DFT results

WRu2Co (P-6m2) was studied in r²SCAN, where its net moment equals 0.6 μB per atom.
Within PBE+D3(BJ), a sheet of InS is found to have a calculated smallest direct gap of 2.004 eV.
tantalum diphosphide (TaP$_{2}$) (C2/m, no. 12) was studied in LDA (remark: doubtful: it includes the strain energy of another functional's geometry), where its energy of formation equals -0.8 eV per atom.
Within GGA-PBEsol, HfTiTa$_{2}$Nb$_{2}$C$_{6}$ (P3m1, no. 156) (1/1 SL) is found to have a density of 10.65 g/cm³, a mean distance to the nearest neighbour of 2.213 Å, a lattice constant a of 3.147 Å, a lattice constant c of 15.39 Å, a mean distance from Hf to its 6 nearest neighbours of 2.271 Å and a mean distance from Ti to its 6 nearest neighbours of 2.189 Å.